Formula, Space group, Case, Functional, Remark, Result
m-HfO2, -, "F_i–Al_Hf complex, q = -2, 3-fold coordinated O site, host O–Hf bond lengths 2.04–2.14 Å", r2SCAN, "such values missed their lab check, which had only other elements", "initial-state shift in Hf 4f core-electron binding energy (ΔCEBE) from its perfect-crystal value, for a single atom 1.9 Å from the defect center -0.19 eV; initial-state shift in Hf 4f core-electron binding energy (ΔCEBE) from its perfect-crystal value, for a single atom 2.1 Å from the defect center -0.33 eV; initial-state shift in Hf 4f core-electron binding energy (ΔCEBE) from its perfect-crystal value, for a single atom 3.5 Å from the defect center -0.12 eV; initial-state shift in Hf 4f core-electron binding energy (ΔCEBE) from its perfect-crystal value, for a single atom 3.8 Å from the defect center -0.35 eV"
monoclinic HfZrO4 (hafnium zirconium oxide), #7, "point defect Y_Zr, polar orthorhombic, layer-by-layer Hf/Zr ordering on (001), defect charge -1", r2SCAN, "such values missed their lab check, which had only other elements; the frozen core may make Hf's shifts 10 to 20% too large", "initial-state shift in Hf 4f core-electron binding energy (ΔCEBE) from its perfect-crystal value, for a single atom 3.4 Å from the defect center -0.22 eV; Hf 4f ΔBE (initial state, defective minus perfect crystal, 3-atom average at 3.5 Å from the defect center) -0.17 eV; initial-state shift in Hf 4f core-electron binding energy (ΔCEBE) from its perfect-crystal value, for a single atom 3.7 Å from the defect center -0.24 eV"